DFT results

Q: What does HSE06 give for Ag2AlGaO4 [R-3m] (2 + 2 superlattice)?
A: The average volume per atom is 11.5 Å^3/atom.

Q: What does PET-OMat-S (machine-learned potential) give for LaYRh2In4 [C2/m] (2 + 2 superlattice)?
A: The average volume per atom is 22.9 Å^3/atom.

Q: What does PET-OMAD-S (machine-learned potential) give for Ba2CuZn4Ge3 [P-4m2]?
A: The average volume per atom is 20.5 Å^3/atom.

Q: What does PBEsol give for MnCo3Al2Ga2 [P4/mmm] (superlattice period 4 + 4)?
A: The average volume per atom is 11.7 Å^3/atom.

Q: What does HSE06 give for Y2CrFeIn [Pmma] (superlattice period 2 + 2)?
A: The near-Fermi-level density of states (DOS, window half-width ≈ 0.4 eV) is 0.583 states/eV per atom.

Q: What does PET-OMat-S (machine-learned potential) give for Pd2Pt2SiGe [P3m1] (superlattice period 1 + 1)?
A: The bulk modulus B is 156 GPa.

Q: What does WC give for TaPtSe3Te [P3m1]?
A: The near-Fermi-level density of states (DOS, window half-width ≈ 0.4 eV) is 0.363 states/eV per atom.

Q: What does LAK give for K4Sn2Ge2As2SbP [Cm] (superlattice period 1 + 1)?
A: The average electron effective mass is 0.22 m_0.

Q: What does MACE-MPA-0 (machine-learned potential) give for NbTaCo3Ir [R3m]?
A: The average volume per atom is 13.6 Å^3/atom.

Task: estimate the PBEsol result for chalcopyrite CuBSe2.
Answer: heat of formation -0.13 eV per atom

Q: What does vdW-DF-C09 give for Hf2InC [R-3m]?
A: The near-Fermi-level density of states (DOS, window half-width ≈ 0.4 eV) is 0.280 states/eV per atom.

Q: What does PBEsol give for Rb2MnBr2Cl2 [Cmm2] (superlattice period 2 + 2) (remark: not the ground state)?
A: The magnetization M is 0.71 μ_B/atom.